1. CeHf (R-3m): PET-OMat-S (machine-learned potential) C44 18.73 GPa, Poisson's ratio ν$_{H}$ in the Hill approximation 0.352, longitudinal acoustic velocity (polycrystalline average) 2.875 km/s, speed of sound (shear waves, polycrystal) 1.372 km/s, θ$_{D}$ from the mean sound velocity 157.1 K
2. Mo (Fm-3m): GGA-PBE unit-cell edge length a 4.001 Å, mass per unit volume 9.950 g/cm³, mean nearest-neighbour (NN) spacing 2.829 Å [measured: Mo (Im-3m): density 10.28 g/cm³]
3. Lu3NiO6 (Cmc21): PBE+U largest on-site spin moment 2.040 μ_B
4. trigonal Al$_{10}$NbW (P312, #149): LDA (remark: doubtful) near-Fermi-level density of states (DOS, window half-width ≈ 0.4 eV) 0.292 states/eV per atom
5. cubic strontium (Sr) (Im$\bar{3}$m, #229): GGA-PBEsol near-Fermi-level density of states (DOS, window half-width ≈ 0.2 eV) 1.142 states/eV per atom, average Fermi velocity 2.852 10⁵ m/s, G$_{Hill}$ 7.05 GPa, E$_{VRH}$ 17.86 GPa, C11 15.41 GPa, C12 11.39 GPa [measured: Sr (Fm-3m): shear modulus 6.08 GPa; Sr (α (A1), Fm-3m): Young's modulus 15.7 GPa (298 K)]
6. InGaPSb (P3m1), +2% biaxial strain in the (0001) plane, other dimensions held: PET-MAD-S 1.6 (machine-learned potential) (remark: without LO-TO splitting) highest phonon wavenumber at q = 0 (without LO–TO splitting) 297 cm-1
7. trigonal InBP$_{2}$ (P3m1, #156): GGA-PBEsol ΔE$_{f}$ 0.15 eV/atom
8. orthorhombic Zr$_{3}$HfS$_{8}$ (C222, #21): GGA-PBE (remark: doubtful) orientationally averaged effective hole mass (harmonic average) 0.747 m₀
9. trigonal CrZrHfN$_{3}$ (P3m1, #156): RPBE near-Fermi-level density of states (DOS, window half-width ≈ 0.2 eV) 0.341 states/eV per atom, near-E$_{F}$ spin polarization -6.25 %, largest on-site spin moment 2.294 μ_B
10. HfW (Cmmm): r²SCAN cell volume per atom 18.2 A^3/atom
11. Y2CuO4 (I4/mmm), on the lattice of Y2AgO4: LDA (remark: doubtful) near-Fermi-level density of states (DOS, window half-width ≈ 0.2 eV) 0.176 states/eV per atom
12. CoZnOS (P3m1), +2.4% biaxial strain in the (0001) plane, other dimensions held: GGA-PBEsol net spin moment 0.75 Bohr magnetons per atom
13. hexagonal AgMg$_{14}$Sb (P$\bar{6}$m2, #187): SevenNet-l3i5 (machine-learned potential) G$_{Hill}$ 9.22 GPa, E$_{VRH}$ 25.71 GPa, C11 54.55 GPa, C12 33.94 GPa, C13 34.59 GPa, C33 51.97 GPa
14. orthorhombic Zn$_{3}$MnSeTe$_{3}$ (Amm2, #38): GGA-PBEsol theoretical E$_{gap}$ 0.49 eV
15. tetragonal Ru$_{2}$CeSi$_{2}$ (I4/mmm, #139), -0.5% isotropic strain within the (001) plane: GGA-PBE (remark: doubtful) near-Fermi-level density of states (DOS, window half-width ≈ 0.2 eV) 1.059 states/eV per atom
16. HfTi3O8 (C2/m), +1% biaxial strain in the (100) plane: PET-MAD-S 1.6 (machine-learned potential) total energy per atom referenced to zero strain 2.265 meV per atom, mean in-plane normal stress in the tension-positive convention 3.321 GPa
17. EuRh6Pb6 (Cmcm): PBE+U largest on-site spin moment 6.730 μ_B
18. orthorhombic Zn$_{2}$Mn$_{2}$N (Cmmm, #65): MACE-MPA-0 (machine-learned potential) (remark: not the ground state) cell volume per atom 12.2 A^3/atom
19. trigonal AlInCu$_{2}$O$_{4}$ (P$\bar{3}$m1, #164): GGA-PBE (remark: doubtful) orientationally averaged effective hole mass (harmonic average) 3.477 m₀
20. BaSrZr2O6 (Pmm2): RPBE ΔE$_{f}$ -3.10 eV/atom
21. trigonal AlScP$_{2}$ (P3m1, #156): PET-OMAD-S (machine-learned potential) frequency of the lowest Γ-point optical mode (negative values denote imaginary frequencies) 63.03 cm-1
22. trigonal Mo$_{3}$Ti$_{3}$C$_{2}$N$_{4}$ (P$\bar{3}$m1, #164): r²SCAN unit-cell edge length a 2.937 Å, lattice parameter c 16.32 Å, mass per unit volume 6.968 g/cm³, mean nearest-neighbour (NN) spacing 2.161 Å, min. N–1NN distance 2.165 Å, first-shell N bond distance (max.) 2.205 Å
23. monoclinic lutetium tantalate (LuTaO$_{4}$) (P2$_{1}$/c, #14): SevenNet-0 (machine-learned potential) G$_{Hill}$ 52.92 GPa, E$_{VRH}$ 129.3 GPa, Poisson's ratio ν$_{H}$ in the Hill approximation 0.222, longitudinal acoustic velocity (polycrystalline average) 3.994 km/s, speed of sound (shear waves, polycrystal) 2.387 km/s, θ$_{D}$ from the mean sound velocity 338.8 K
24. tetragonal AlCo$_{2}$Ir (P4/mmm, #123): LDA net spin moment 0.53 Bohr magnetons per atom